Calculated properties

tetragonal Zn2Na2CSe (#99) (+1.2% uniaxial strain along [001]) was studied in vdW-DF-cx, where its theoretical energy gap equals 0.61 eV. trigonal GeSi7C7Sn (#156) (-1% uniaxial strain along [0001]) was studied in MACE-MPA-0 (machine-learned potential), where its E_strain equals 0.906 meV atom⁻¹ and its uniaxial stress σ (positive in tension) equals -2.469 GPa. Within PBE+U, Ca5HfMn4O15 (R-3m) is found to have a largest local magnetic moment (spin contribution) of 2.940 μ_B. Within DFT (r2SCAN), 2H-SiC (P63mc) (started as wurtzite) (remark: doubtful: it includes the strain energy of another functional's geometry) is found to have a relative energy E_rel (reference: P-6m2 structure) of -505.6 meV atom⁻¹.